Computed values

crystal, system, method, remark, result
amorphous SiO2 surface with an OH density of 4.1 nm⁻², "reaction [C11H19O2]* + HfCp(NMe2)3 → NMe2* + [C11H19O2]Hf(C5H5)(NMe2)2 (HfCp(NMe2)3 = (cyclopentadienyl)tris(dimethylamido)hafnium) at a full inhibitor layer of 2,2,6,6-tetramethyl-3,5-heptanedione (enol) (bound by Hthd + OH* → C11H19O2* + H2O; 1.4 per nm²), supercell area 1.45 nm², p_gas = 10 Pa", transition-state theory on rev-vdW-DF2//r2SCAN+rVV10, "not checked against measurements; from a constrained structure, not a true saddle; one patch of a glass that a learned potential made; the reference layer relaxed to a lower form; the slab has a lower form; with estimated vibrations", log10 of the rate constant of the reaction from the adsorbed state in s⁻¹ (250 °C) -32.6
(001)-oriented monoclinic HfO2 with an aminated surface of 3.8 NH2 bridges and 3.8 OH bridges per nm², "reaction O-H* + SiMe3(NMe2) → O-SiMe3* + HNMe2 (SiMe3(NMe2) = (dimethylamino)trimethylsilane), supercell area 1.06 nm², p_gas = 10 Pa", transition-state theory on rev-vdW-DF2//r2SCAN+rVV10, this method missed its lab check on sticking probabilities; a lower path may exist; the slab has a lower form; with estimated vibrations, log10 of the rate constant of the reaction from the adsorbed state in s⁻¹ (250 °C) -8.9
bare W(110) surface, "reaction [C5H4N]* + Hf(OtBu)4 → OtBu* + [C5H4N]Hf(OtBu)3* (Hf(OtBu)4 = tetrakis(tert-butoxo)hafnium) at a full inhibitor layer of pyridine (bound by pyridine → C5H4N* + ½ H2; 4.7 per nm²), supercell area 1.48 nm², p_gas = 10 Pa", transition-state theory on rev-vdW-DF2//r2SCAN+rVV10, "not checked against measurements; from a constrained structure, not a true saddle; with estimated vibrations", log10 of the rate constant of the reaction from the adsorbed state in s⁻¹ (250 °C) -68.7
amorphous Al2O3 with 7.2 OH per nm², "reaction O-H* + MoO2Cl2 → O-MoO2Cl* + HCl at a full inhibitor layer of aniline (bound by aniline + OH* → C6H6N* + H2O; 4.5 per nm²), 1.11 nm² cell, gas at 10 Pa", transition-state theory on rev-vdW-DF2//r2SCAN+rVV10, not checked against measurements; an unconfirmed saddle; one patch of a glass that a learned potential made; the slab has a lower form; with estimated vibrations, log10 of the rate constant of the reaction from the adsorbed state in s⁻¹ (400 °C) -2.2
bare Ru(0001) surface, "reaction [C6H5N]H* + Ti(NMe2)4 → [C6H5N]Ti(NMe2)3* + HNMe2 (Ti(NMe2)4 = tetrakis(dimethylamido)titanium) at a full inhibitor layer of aniline (bound by aniline → C6H6N* + ½ H2; 1.9 per nm²), supercell area 1.57 nm², p_gas = 10 Pa", transition-state theory on rev-vdW-DF2//r2SCAN+rVV10, not checked against measurements; with estimated vibrations, log10 of the rate constant of the reaction from the adsorbed state in s⁻¹ (250 °C) 4.3
amorphous Si3N4 with 4.3 NH2 and 4.3 NH per nm², "reaction [C5H7O2]* + HfCp2Cl2 → Cl* + [C5H7O2]Hf(C5H5)2Cl (HfCp2Cl2 = dichlorobis(cyclopentadienyl)hafnium) at a full inhibitor layer of acetylacetone (enol) (bound by Hacac + NH2* → C5H7O2* + NH3; 3.4 per nm²), less one molecule per cell,, 1.16 nm² cell, gas at 10 Pa", transition-state theory on rev-vdW-DF2//r2SCAN+rVV10, "not checked against measurements; a higher saddle may lie on the way; from a constrained structure, not a true saddle; its edge-sharing tetrahedra may be unusually reactive; one patch of a glass that a learned potential made; the slab has a lower form; with estimated vibrations", log10 of the rate constant of the reaction from the adsorbed state in s⁻¹ (250 °C) -24.5
clean TiN(100), "reaction [C6H6N]* + Mo(NtBu)2(NMe2)2 → NMe2* + [C6H6N]Mo(NtBu)2(NMe2) (Mo(NtBu)2(NMe2)2 = bis(tert-butylimido)bis(dimethylamido)molybdenum) at a full inhibitor layer of aniline (bound by aniline → C6H6N* + ½ H2; 4.5 per nm²), supercell area 1.78 nm², p_gas = 10 Pa", transition-state theory on rev-vdW-DF2//r2SCAN+rVV10, "not checked against measurements; from a constrained structure, not a true saddle; its electronic state is in doubt; with estimated vibrations", log10 of the rate constant of the reaction from the adsorbed state in s⁻¹ (250 °C) -50.6
bare Mo(110) surface, "reaction TaCl5 → TaCl4* + Cl* at a full inhibitor layer of butanethiol (bound by BuSH → C4H9S* + ½ H2; 5.9 per nm²), less one molecule per cell,, supercell area 1.54 nm², p_gas = 10 Pa", transition-state theory on rev-vdW-DF2//r2SCAN+rVV10, "not checked against measurements; from a constrained structure, not a true saddle; its electronic state is in doubt; the adsorbed precursor is ionized, so this holds only at about one per cell; the top may be a constrained point on the way into the layer; with estimated vibrations", log10 of the rate constant of the reaction from the adsorbed state in s⁻¹ (400 °C) 6.0